Simulation summary

LiCa$_{2}$RuO$_{6}$ [I4/m, tetragonal], +1.6% uniaxial strain along [110], other dimensions held
functional: DFT-HSE06
remark: doubtful: the cells may differ in a second way, such as a distortion that only some of them made, so their differences needn't come from the stated change
calculated band gap: 0.6 eV

Cu$_{2}$HgSnSTe$_{3}$ [Cm, monoclinic], +1% uniaxial strain along [010]
functional: DFT-HSE06
remark: doubtful
calculated band gap: 0.4 eV

AgTeS$_{2}$ [Pmn2$_{1}$, orthorhombic]
functional: r²SCAN+SOC
calculated band gap: 0.0 eV

C$_{4}$H$_{6}$O$_{2}$Se$_{2}$ [P$\bar{1}$, triclinic], on the lattice of C4H6O2S2
functional: RS-DDH+SOC
calculated band gap: 3.5 eV

Mn8Ge [I4/mmm], +1.6% biaxial strain in the (001) plane
functional: DFT (LDA)
calculated band gap: 0.0 eV

TiNb2Ga3 [Cmmm]
functional: DFT-HSE06
calculated band gap: 0.0 eV

Ca$_{3}$LaRh$_{4}$Sn$_{8}$ [Cm, monoclinic], at 2 GPa
functional: DFT-HSE06
calculated band gap: 0.0 eV

YNiCu [Pmma, orthorhombic]
functional: HISS
calculated band gap: 0.0 eV

Ga$_{7}$AlTe$_{3}$Se$_{5}$ [P3m1, trigonal], +0.75% biaxial strain in the (0001) plane
functional: HSE06+D3(BJ)
calculated band gap: 1.2 eV

monoclinic InTaO$_{4}$, +2.25% shear strain between [100] and [010]
functional: HSE06@PBE
calculated band gap: 5.4 eV

MnAu$_{2}$Al [Pmmm, orthorhombic], on the lattice of MnAu2Ga
functional: HISS
calculated band gap: 0.0 eV

Ba$_{2}$RuCdN [P4/mmm, tetragonal], on the lattice of Ba2RuZnN
functional: DFT-HSE06
calculated band gap: 0.0 eV

Be4ZnS5 [I-4m2]
functional: DFT-HSE06
calculated band gap: 4.0 eV

CS14 [R-3m]
functional: r²SCAN0
calculated band gap: 4.3 eV

MoV3S6Se2 [C2/m]
functional: DFT-r2SCAN
calculated band gap: 0.0 eV

Mg$_{5}$Ag$_{6}$Ga [Immm, orthorhombic]
functional: HISS
calculated band gap: 0.0 eV